chalcopyrite zinc germanium nitride, start: r²SCAN / G0W0@r2SCAN / r2SCAN-based G0W0 direct–fundamental gap difference 0.00 eV